Calculated properties

We ran r2SCAN+rVV10 on the orthorhombic silver(I) tricyanomethanide(010) surface in Ima2 and found that its semilocal electron affinity is 2.52 eV and its semilocal ionisation energy is 6.19 eV.
When MnNi6Ge in P4/mmm (element: Ni, temperature: 1200, vacancies: 2) is calculated with PET-OMat, by classical dynamics, the log10 of Ni's tracer diffusion coefficient (or its upper limit) at 1200 K with 2% of its sites empty, in dynamics under a universal potential is -7.46 cm²/s and the activation energy of Ni's diffusion with 2% of its sites empty, in dynamics under a universal potential is 1.05 eV.
We ran PET-MAD, on structures that it relaxed and DFT didn't on the (112) surface of UNiRu2 in P4/mmm (remark: on (112), next to Ni, Ru and U) and found that its energy of H2's fragments side by side by a learned potential, which relaxed the structures is -1.06 eV.
When monoclinic potassium lanthanum double tungstate in C2/m is calculated with r2SCAN+rVV10, averaged at 300 K, the mean hole mass is 5.70 mₑ.
When triclinic Ba7BiNb4V4O24 in P1 is calculated with HSE06 hybrid DFT, the largest atomic moment is 2.03 μB, the magnetisation is 0.11 T and the lead of parallel spins over the best other order is -15 meV per magnetic atom.
When Ba9Y2Si6O24 in R-3 is calculated with r2SCAN+rVV10, the shear modulus is 50 GPa and the Young's modulus is 125 GPa.
We ran GGA-PBEsol on the monoclinic V2Cr2C3(001) surface in C2/m (nonmagnetic calculation) and found that its surface energy is 2.66 J/m².
We ran r2SCAN+rVV10 on the monoclinic Ra3Sn2S7(001) surface in P2_1/c and found that its surface energy is 0.57 J/m².
When an isolated H impurity in orthorhombic TaV2C in Cmcm is calculated with r2SCAN meta-GGA, the heat of solution of H on C's site is 1.42 eV, the heat of solution of H on C's site at saturation is 2.10 eV and the change of volume by one atom of H on C's site is 1.8 Å³.
When telluropalladinite (Pd9Te4) is calculated with r2SCAN meta-GGA, the density is 10.29 g/cm³, the energy above competing phases is 7 meV/atom, the cohesive energy is 3.85 eV/atom and the states at Fermi level is 0.36 per eV per atom. Measurements on Pd9Te4 (P21/c) find a density of 10.25 g/cm³ (telluropalladinite, directly measured, synthetic sample).
When CsHf2(PO4)3 in R-3c is calculated with HSE06 hybrid DFT, the theoretical band gap is 7.11 eV.
When orthorhombic Dy3Ni3Cu in Cmcm is calculated with r2SCAN meta-GGA, the volume is 18.1 Å³ per atom.